DFT results

According to r2SCAN on HSE06 geometries, a gallium-on-phosphorus antisite in cubic gallium(III) phosphide (charge -1, spin 1/2, about Cs symmetry, nucleus: P with 4 Ga at 2.35 to 2.41 Å, 3.78 Å from the atom with the most spin, mean of 2 alike) (remark: the isotropic part lacks core polarization) has an isotropic ³¹P hyperfine coupling constant of 75.2 MHz and a ³¹P anisotropic hyperfine coupling constant b (A∥ = a + 2b) of 16.5 MHz.